crystal	space group	functional	V/N [Å3/atom]
ordered InP0.25As0.75	R-3m, No. 166	GGA-PBEsol	22.0